DFT-PBEsol predicts that ZrPdGe₂ (P4/nmm) (remark: doubtful) has a density of states within about 0.2 eV of the Fermi level of 0.546 states/eV per atom. HSE12s gives Ga₂Al₂PN₃ (R3m) a density of states within about 0.2 eV of the Fermi level of 0.066 states/eV per atom.